Calculated properties

crystal & symmetry & case & theory & principal ¹³C hyperfine value (smallest in size) [MHz] & principal ¹³C hyperfine value (middle in size) [MHz] & principal ¹³C hyperfine value (largest in size) [MHz] & core-polarization part of the isotropic ¹³C hyperfine coupling [MHz] \\
\hline
4H-CSi & - & complex of vanadium substituting for Si and H at an interstitial site, 4H polytype, charge -2, spin 1, on the quasi-cubic site of Si, about Cs symmetry, nucleus: C with 3 Si at 1.82 to 1.84 Å and 1 V at 2.07 Å, 2.07 Å from the atom with the most spin & HSE06 hybrid DFT & -11.6 & -12.3 & -13.1 & 1.45 \\
C & Fd-3m & Ge on C's site next to interstitial C, charge +1, spin 1/2, about C1 symmetry, nucleus: C with 4 C at 1.50 to 1.56 Å, 2.28 Å from the atom with the most spin & HSE06 hybrid DFT & 28.0 & 28.5 & 44.0 & -4.68 \\
β-N$_{4}$Si$_{3}$ & P6$_{3}$/m, hexagonal & complex of C substituting for Si and Hf substituting for Si, charge -3, spin 1/2, about C1 symmetry, nucleus: C with 2 N at 1.38 to 1.42 Å and 1 Si at 1.93 Å, part of the defect and with the most spin & HSE06 hybrid DFT & 22.9 & 23.8 & 188 & -62.8 \\